When BaSrCa<sub>2</sub>Te<sub>4</sub> in P4/nmm is calculated with DFT (r2SCAN), the enthalpy of formation is -1.96 eV per atom. We ran DFT (r2SCAN) on ZnMn3O4 in P21 and found that its net spin moment is 0.00 μB/atom.